Calculated properties

1. PdAu₅InSb [Amm2]: MS1 density of electronic states g(E) within roughly 0.4 eV on either side of the Fermi level 0.324 states/eV per atom, energy relative to the composition-weighted average of Pd₆InSb and Au₆InSb in their P6̄m2 forms -16.95 meV per atom
2. Sc₅Ga₂Si [Fmmm]: DFT (PBEsol) density of electronic states g(E) within roughly 0.4 eV on either side of the Fermi level 1.132 states/eV per atom
3. LaCuO3 [R-3c]: r2SCAN+SOC density of electronic states g(E) within roughly 0.4 eV on either side of the Fermi level 0.241 states/eV per atom
4. LaCu3Ga4 [P4/mmm], neutral Cu-on-Ga antisite, 32-atom cell: r2SCAN-L density of electronic states g(E) within roughly 0.4 eV on either side of the Fermi level 0.448 states/eV per atom
5. NbVC [P3m1]: r2SCAN+SOC density of electronic states g(E) within roughly 0.4 eV on either side of the Fermi level 0.525 states/eV per atom
6. Cr₁₆Si₂Al₉ [Fmm2], far pair: revTPSS density of electronic states g(E) within roughly 0.4 eV on either side of the Fermi level 0.779 states/eV per atom
7. Ca2Pd2Zn [C2/m]: rev-vdW-DF2 density of electronic states g(E) within roughly 0.4 eV on either side of the Fermi level 0.405 states/eV per atom
8. TaTcIrAl [F-43m], Nb substituting for Ta, 25% Nb: AM05 density of electronic states g(E) within roughly 0.4 eV on either side of the Fermi level 0.109 states/eV per atom
9. MgRh2PtB [P4/mmm], Ga substituting for B, 1 in 8: DFT (r2SCAN) density of electronic states g(E) within roughly 0.4 eV on either side of the Fermi level 0.622 states/eV per atom
10. Y₃AuZn₂ [P4/mmm], neutral Au vacancy defect (v_Au), 24-atom cell: mBEEF density of electronic states g(E) within roughly 0.4 eV on either side of the Fermi level 0.748 states/eV per atom
11. Ru₁₀Pd₂Ga₁₁Pb [P1]: HSEsol density of electronic states g(E) within roughly 0.4 eV on either side of the Fermi level 0.282 states/eV per atom
12. Ba₆IrPtAu₂ [R3], neutral native Pt interstitial (Ptᵢ), 30-atom cell: DFT (r2SCAN) density of electronic states g(E) within roughly 0.4 eV on either side of the Fermi level 0.588 states/eV per atom
13. ordered Zr₀.₂₅Ti₁.₇₅C [Pm]: BEEF-vdW density of electronic states g(E) within roughly 0.4 eV on either side of the Fermi level 0.667 states/eV per atom
14. Mn₂CuCoSe₄ [P4̄2m]: TM (remark: doubtful) density of electronic states g(E) within roughly 0.4 eV on either side of the Fermi level 0.371 states/eV per atom, spin polarization around the Fermi energy 91.72 %, highest spin magnetic moment among all atomic sites 3.713 μ_B
15. PdAuIn₄ [P4/mmm]: DFT (PBEsol) density of electronic states g(E) within roughly 0.4 eV on either side of the Fermi level 0.368 states/eV per atom
16. CuAl2-type FeGe₂, Re substitutional on Ge (Re_Ge), 1 in 16: DFT (PBEsol) density of electronic states g(E) within roughly 0.4 eV on either side of the Fermi level 0.650 states/eV per atom, spin polarization around the Fermi energy -25.41 %, net magnetic moment of the simulation cell (spin only) 7.655 μ_B, highest spin magnetic moment among all atomic sites 1.303 μ_B